Simulation summary

Within DD-r2SCAN, the Co_i defect in monoclinic HfO2 (P21/c) (total magnetization (μB): 1 for q = 0, 0 for q = -1) is found to have a mass-weighted displacement ΔQ between the charge states (0/-1) of 3.07 amu^½ Å and a largest displacement of an atom between the charge states (0/-1) of 0.17 Å.